Simulation summary

Within rev-vdW-DF2, HI adsorbed on (111)-oriented iridium after prior adsorption of 1.9 C₅H₅ groups per nm² (A = 1.61 nm²) (remark: the layer rearranges into a lower form than its reference) is found to have a net Bader charge on the adsorbate of -0.04 e, a work function change on adsorption of 0.02 eV and a highest harmonic wavenumber of the adsorbate of 1968 cm-1. CHOH adsorbed on Ru(10-15) precovered with 2.2 tmm per nm² (1.35 nm² cell, tmm: trimethylenemethane) was studied in rev-vdW-DF2 (remark: the layer rearranges into a lower form than its reference; the layer has a lower arrangement that the search missed; the search may have missed a lower arrangement of the layer), where its net Bader charge on the adsorbate equals -0.32 e, its work function change on adsorption equals 0.10 eV and its highest harmonic wavenumber of the adsorbate equals 3287 cm-1. Within r2SCAN+rVV10, Ti(OiPr)4 adsorbed on Ge(100)-(2×1), with one OH and one H on each dimer, and every OH on the same side of the row (molecular adsorbate, areal density 0.39 nm⁻²) (remark: at best metastable, as a reacted form is lower in r2SCAN+rVV10) is found to have a net Bader charge on the adsorbate of -0.01 e and a vacuum level shift on adsorption of -0.14 eV. Within rev-vdW-DF2, SiH(CH3)3 adsorbed on Br-precovered Mo(110) with 5.3 Br atoms per nm² (A = 1.12 nm²) (remark: the layer rearranges into a higher form than its reference, and a lower one may exist) is found to have a net Bader charge on the adsorbate of 0.00 e, a work function change on adsorption of -0.51 eV and a highest harmonic wavenumber of the adsorbate of 3041 cm-1. Within rev-vdW-DF2, AlH(N(CH3)3) adsorbed on Al/Cu-terminated θ-CuAl2(101) is found to have a net Bader charge on the adsorbate of 0.33 e, a work function change on adsorption (one adsorbate per 1.41 nm²) of -1.25 eV and a highest harmonic wavenumber of the adsorbate of 3041 cm-1. PF3-precovered (1.7 nm⁻²), Si-terminated NiSi2(111) with adsorbed CH3 (A = 1.15 nm²) was studied in rev-vdW-DF2 (remark: an adsorbed state may be short-lived), where its net Bader charge on the adsorbate equals -0.62 e, its work function change on adsorption equals -0.04 eV and its highest harmonic wavenumber of the adsorbate equals 3010 cm-1. Within r2SCAN+rVV10, Hf(NMe2)4 adsorbed on hydroxylated MgO(111), with 13.1 bridging OH per nm² (molecular adsorbate, areal density 1.09 nm⁻²) is found to have a net Bader charge on the adsorbate of 0.03 e and a vacuum level shift on adsorption of 1.32 eV. Al(C2H5)3 coadsorbed with a pre-existing acetylacetonate adlayer (2.4 acac per nm²) on an Al/Ni-terminated NiAl(110) slab (1.64 nm² cell, acac: acetylacetonate) was studied in rev-vdW-DF2, where its net Bader charge on the adsorbate equals -0.02 e, its work function change on adsorption equals 0.87 eV and its highest harmonic wavenumber of the adsorbate equals 2978 cm-1. AlEt3 adsorbed on θ-TaN(0001), with a full layer of NH in the places of the next N (molecular adsorbate, areal density 1.12 nm⁻²) was studied in r2SCAN+rVV10 (remark: an idealized termination), where its net Bader charge on the adsorbate equals 0.03 e and its work function change on adsorption equals 1.50 eV. Within r2SCAN+rVV10, MoO2Cl2 adsorbed on bare Si(111), with adatoms and rest atoms (2×2) (coverage 0.65 per nm², intact) (remark: not fully relaxed; at best metastable, as a reacted form is lower in r2SCAN+rVV10) is found to have a net Bader charge on the adsorbate of -1.87 e, a vacuum level shift on adsorption of 0.74 eV and a magnitude of the adsorbate's Hirshfeld spin moment of 1.84 μB. SiH2Cl adsorbed on Si-terminated IrSi(011) (b < a < c) precovered with 8.9 Cl nm⁻² (A = 1.57 nm²) was studied in rev-vdW-DF2 (remark: the layer rearranges into a higher form than its reference, and a lower one may exist), where its net Bader charge on the adsorbate equals 0.39 e, its work function change on adsorption equals -0.25 eV and its highest harmonic wavenumber of the adsorbate equals 2243 cm-1. Within rev-vdW-DF2, Ru(C6H6)(chd) adsorbed on Al-terminated RuAl(100) precovered with 4.3 C2H5 per nm² (1.61 nm² cell, chd: 1,3-cyclohexadiene) is found to have a net Bader charge on the adsorbate of -0.02 e, a work function change on adsorption of -0.16 eV and a highest harmonic wavenumber of the adsorbate of 3099 cm-1. Within rev-vdW-DF2, atomic F on Al–Ir-terminated IrAl(110) in the presence of 15.6 adsorbed Al per nm² (A = 1.02 nm²) (remark: the surface itself rearranges) is found to have a net Bader charge on the adsorbate of -0.89 e, a work function change on adsorption of 0.60 eV and a highest harmonic wavenumber of the adsorbate of 584 cm-1. Within r2SCAN+rVV10, ClF3 adsorbed on GaN(0001), with NH2 on three in four of the top Ga atoms and NH3 on the rest (coverage 0.95 per nm², intact) (remark: the slab has an unscreened polarization field; at best metastable, as a reacted form is lower in r2SCAN+rVV10) is found to have a net Bader charge on the adsorbate of -0.44 e and a vacuum level shift on adsorption of 1.46 eV. CF4 adsorbed on bare Al(111) (coverage 0.91 per nm², intact) was studied in r2SCAN+rVV10 (remark: some Bader basins are ill defined), where its net Bader charge on the adsorbate equals -0.04 e. Within rev-vdW-DF2, SiHI2 adsorbed on Si-terminated TaSi2(10-12) precovered with 11.8 Si per nm² (1.53 nm² cell) is found to have a net Bader charge on the adsorbate of -0.12 e, a work function change on adsorption of -0.12 eV and a highest harmonic wavenumber of the adsorbate of 2144 cm-1. CH3CH2C adsorbed on Si-terminated HfSi(210) (axes b < c < a) was studied in rev-vdW-DF2, where its net Bader charge on the adsorbate equals -1.48 e, its work function change on adsorption (one adsorbate per 1.07 nm²) equals -0.22 eV and its highest harmonic wavenumber of the adsorbate equals 3009 cm-1. ClF3 adsorbed on hydroxylated wurtzite ZnO(0001), with 5.6 bridging OH per nm² (coverage 0.92 per nm², intact) was studied in r2SCAN+rVV10 (remark: partly dissociated, with a bond stretched by over 18%; the slab has an unscreened polarization field; at best metastable, as a reacted form is lower in r2SCAN+rVV10; a bond of the surface opens), where its net Bader charge on the adsorbate equals -0.56 e and its vacuum level shift on adsorption equals 1.67 eV. SiHI2 adsorbed on the Ru/Si-terminated (110) facet of RuSi with CsCl-type structure at an Cl precoverage of 7.2 per nm² (A = 0.97 nm²) was studied in rev-vdW-DF2 (remark: the layer rearranges into a higher form than its reference, and a lower one may exist), where its net Bader charge on the adsorbate equals 0.22 e, its work function change on adsorption equals -0.38 eV and its highest harmonic wavenumber of the adsorbate equals 2184 cm-1. Si2H6 on the fluorinated (111) surface of bixbyite Y2O3 carrying 3.1 bridging F atoms per nm² (molecular adsorbate, areal density 0.52 nm⁻²) was studied in r2SCAN+rVV10 (remark: some Bader basins are ill defined), where its net Bader charge on the adsorbate equals 0.03 e. Within rev-vdW-DF2, MoO2Cl2* on Mo3Si(110) (Si-terminated) with 17.7 Mo per nm² pre-adsorbed (A = 1.35 nm²) (remark: an adsorbed state may be short-lived; it may split as it lands) is found to have a net Bader charge on the adsorbate of -2.19 e, a work function change on adsorption of 0.65 eV and a highest harmonic wavenumber of the adsorbate of 634 cm-1. Within rev-vdW-DF2, SiH2OC(CF3)(CHC(CF3)(O)) adsorbed on the Rh(100) surface (remark: some starts fell apart, so it may be short-lived) is found to have a net Bader charge on the adsorbate of -0.43 e, a work function change on adsorption (one adsorbate per 1.82 nm²) of 0.16 eV and a highest harmonic wavenumber of the adsorbate of 3084 cm-1. SiH3SiH2 on Ni/Si-terminated NiSi(111) with 1.7 preadsorbed CH2CHCH2 per nm² (A = 1.16 nm²) was studied in rev-vdW-DF2, where its net Bader charge on the adsorbate equals -0.10 e, its work function change on adsorption equals -0.08 eV and its highest harmonic wavenumber of the adsorbate equals 2153 cm-1. CHCHCHCHCCHCH adsorbed on Al/Cu-terminated η2-CuAl(001) (axes b < c < a) was studied in rev-vdW-DF2, where its net Bader charge on the adsorbate equals -3.04 e, its work function change on adsorption (one adsorbate per 1.23 nm²) equals -0.22 eV and its highest harmonic wavenumber of the adsorbate equals 2987 cm-1.